Relaxed structures from a DFT study of the aqueous cleavage of the Si-N bond of Si(OSiH3)3-NHSiH3 (a cluster model of silicon oxynitride) by HF with HCl; 3 further explicit waters, its parts already together

They can include metastable forms and fragments. Learned potentials proposed many of the starting structures.

The reactants' complex (1 Cl, 1 F, 21 H, 1 N, 6 O and 5 Si atoms, singlet), relaxed in B3LYP-D4 in a continuum of water:
35
pbc="F F F"
Si 1.733 -2.42 -0.958
O 1.059 -0.903 -1.075
Si 1.041 0.576 -0.443
O 2.435 0.985 0.232
Si 4.018 1.461 0.29
O 0.531 1.665 -1.495
Si -0.287 2.137 -2.856
N -0.127 0.563 0.917
Si 0.062 1.785 2.257
F 0.014 -1.899 1.805
Cl -2.941 1.205 -0.336
O -1.998 -2.62 0.784
O -3.788 -0.969 1.764
O -2.073 -1.541 -1.613
H 2.493 -2.66 -2.207
H 2.644 -2.473 0.205
H 0.643 -3.408 -0.835
H 4.193 2.661 -0.56
H 4.336 1.772 1.699
H 4.868 0.355 -0.203
H -1.099 1.012 -3.368
H -1.136 3.296 -2.514
H 0.722 2.531 -3.868
H -0.104 -0.423 1.34
H 0.292 3.092 1.614
H -1.203 1.748 3.014
H 1.212 1.345 3.066
H -1.042 -2.319 1.264
H -1.097 0.681 0.518
H -1.972 -2.283 -0.169
H -2.713 -2.054 1.224
H -3.56 -0.657 2.654
H -3.597 -0.203 1.169
H -1.184 -1.399 -1.975
H -2.376 -0.642 -1.342

The products' complex (1 Cl, 1 F, 21 H, 1 N, 6 O and 5 Si atoms, singlet), relaxed in B3LYP-D4 in a continuum of water:
35
pbc="F F F"
Si 2.182 1.404 0.862
O 1.571 1.136 -0.659
Si 0.584 1.719 -1.795
O -0.202 3.037 -1.33
Si -1.355 3.883 -0.504
O -0.363 0.574 -2.399
Si -1.83 -0.127 -2.686
N 0.457 -1.946 -0.026
Si 1.918 -2.085 -1.114
F 1.535 2.183 -3.008
Cl -1.336 0.574 0.867
O 0.931 -2.72 2.585
O -2.844 -2.228 0.823
O -0.391 -0.568 3.633
H 1.991 0.182 1.667
H 1.508 2.562 1.487
H 3.631 1.681 0.719
H -2.686 3.272 -0.708
H -1.015 3.943 0.933
H -1.351 5.254 -1.068
H -1.936 -0.351 -4.147
H -2.924 0.759 -2.234
H -1.883 -1.428 -1.984
H 0.064 -0.988 0.107
H 3.026 -1.423 -0.407
H 1.582 -1.463 -2.403
H 2.138 -3.539 -1.237
H 0.509 -1.948 3.043
H -0.332 -2.515 -0.362
H -2.427 -1.339 0.84
H 1.872 -2.667 2.813
H 0.2 0.077 4.051
H -2.806 -2.485 -0.111
H 0.67 -2.291 0.955
H -0.687 -0.132 2.799

An intermediate (1 Cl, 1 F, 21 H, 1 N, 6 O and 5 Si atoms, singlet), relaxed in B3LYP-D4 in a continuum of water:
35
pbc="F F F"
Si -0.008 -1.7 -3.704
O -0.369 -1.181 -2.179
Si 0.348 -0.239 -1.026
O 1.386 -0.887 0.074
Si 3.022 -1.03 0.231
O -0.12 1.367 -0.882
Si 0.182 2.63 -1.939
N -1.125 -0.741 0.174
Si -1.776 -2.412 -0.042
F 1.624 0.203 -2.095
Cl -0.509 -1.211 3.453
O -0.543 2.317 1.576
O -2.469 1.085 2.697
O 1.339 1.192 2.845
H 0.035 -0.562 -4.652
H -1.089 -2.632 -4.101
H 1.29 -2.415 -3.722
H 3.275 -1.687 1.533
H 3.675 0.301 0.216
H 3.582 -1.868 -0.857
H 1.583 3.093 -1.834
H -0.729 3.719 -1.516
H -0.131 2.218 -3.324
H -0.82 -0.648 1.159
H -2.544 -2.742 1.177
H -0.636 -3.335 -0.194
H -2.675 -2.419 -1.21
H -1.962 0.314 3.057
H -1.893 -0.068 0.063
H -1.377 1.88 2.005
H 0.269 1.933 2.102
H -0.459 1.962 0.644
H -2.83 1.546 3.471
H 0.854 0.374 3.132
H 1.598 1.643 3.665

The reactants' complex (1 Cl, 1 F, 21 H, 1 N, 6 O and 5 Si atoms, singlet), relaxed in B3LYP-D4 in a continuum of water:
35
pbc="F F F"
Si -2.208 -0.224 1.713
O -1.32 0.184 0.376
Si -0.403 -0.221 -0.875
O 1.152 -0.267 -0.533
Si 2.786 -0.335 -0.757
O -0.942 -1.469 -1.721
Si -1.061 -3.104 -1.952
N -0.634 1.19 -1.999
Si -2.128 2.233 -1.781
F -0.292 -2.528 0.96
Cl 1.682 3.16 -1.616
O 0.723 2.736 1.331
O 1.471 -1.907 2.491
O 1.782 0.71 2.812
H -3.074 0.942 1.999
H -3.044 -1.409 1.423
H -1.312 -0.474 2.861
H 3.435 0.661 0.117
H 3.105 -0.079 -2.179
H 3.233 -1.697 -0.384
H 0.254 -3.746 -1.733
H -2.084 -3.668 -1.046
H -1.481 -3.296 -3.359
H -0.584 0.857 -2.974
H -1.928 2.966 -0.521
H -3.283 1.318 -1.744
H -2.157 3.123 -2.956
H 0.207 1.846 -1.905
H 2.335 -2.243 2.205
H -0.239 2.68 1.236
H 1.055 2.871 0.411
H 1.571 -0.914 2.572
H 0.464 -2.265 1.586
H 1.374 1.404 2.233
H 1.545 0.964 3.716
